Computed values

CaAsP [C2] | r2SCAN meta-GGA (remark: signs depend on the cell's orientation) | second-harmonic coefficient (d22): 108 pm/V | second-harmonic coefficient (d16): 42.9 pm/V | second-harmonic coefficient (d14): -17.5 pm/V | second-harmonic coefficient (d23): -2.89 pm/V
stillwellite-type PrGeBO5 [P3_1] | r2SCAN meta-GGA (remark: signs depend on the cell's orientation) | second-harmonic coefficient (d11): 1.01 pm/V | second-harmonic coefficient (d33): -1.01 pm/V | second-harmonic coefficient (d31): 0.61 pm/V | second-harmonic coefficient (d22): 0.58 pm/V
BiGaO3 [Pmc21] | r2SCAN meta-GGA (remark: signs depend on the cell's orientation) | second-harmonic coefficient (d33): -6.80 pm/V | second-harmonic coefficient (d32): -3.73 pm/V | second-harmonic coefficient (d31): -0.23 pm/V
ErAl3(BO3)4 [R32] | r2SCAN meta-GGA (remark: signs depend on the cell's orientation) | second-harmonic coefficient (d11): 1.73 pm/V
CaNiO3 [P6_3mc] | r2SCAN meta-GGA (remark: signs depend on the cell's orientation) | second-harmonic coefficient (d33): -14.7 pm/V | second-harmonic coefficient (d31): 0.19 pm/V
In4Sn3O12 [P1] | r2SCAN meta-GGA (remark: signs depend on the cell's orientation) | second-harmonic coefficient (d33): 0.36 pm/V | second-harmonic coefficient (d16): 0.31 pm/V | second-harmonic coefficient (d11): 0.30 pm/V | second-harmonic coefficient (d12): 0.20 pm/V | second-harmonic coefficient (d14): -0.17 pm/V | second-harmonic coefficient (d13): -0.13 pm/V
CsC4O3SF9 [P2_1] | r2SCAN meta-GGA (remark: signs depend on the cell's orientation) | second-harmonic coefficient (d23): 0.24 pm/V | second-harmonic coefficient (d14): 0.05 pm/V | second-harmonic coefficient (d22): -0.02 pm/V | second-harmonic coefficient (d16): -0.01 pm/V
KBPO4F [Cc] | r2SCAN meta-GGA (remark: signs depend on the cell's orientation) | second-harmonic coefficient (d12): 0.53 pm/V | second-harmonic coefficient (d13): -0.40 pm/V | second-harmonic coefficient (d32): -0.21 pm/V | second-harmonic coefficient (d33): -0.20 pm/V | second-harmonic coefficient (d11): 0.19 pm/V | second-harmonic coefficient (d31): -0.17 pm/V
AgInS2 [Pna21] | r2SCAN meta-GGA (remark: signs depend on the cell's orientation) | second-harmonic coefficient (d33): 14.7 pm/V | second-harmonic coefficient (d32): -5.55 pm/V | second-harmonic coefficient (d31): -5.36 pm/V
Al2SiS [I-42d] | r2SCAN meta-GGA (remark: signs depend on the cell's orientation) | second-harmonic coefficient (d14): -30.7 pm/V
zinc-blende GaN [F-43m] | r2SCAN meta-GGA (remark: signs depend on the cell's orientation) | second-harmonic coefficient (d14): 5.09 pm/V
Zn3In2O6 [R3m] | r2SCAN meta-GGA (remark: signs depend on the cell's orientation) | second-harmonic coefficient (d33): -12.0 pm/V | second-harmonic coefficient (d31): 3.13 pm/V | second-harmonic coefficient (d22): -2.08 pm/V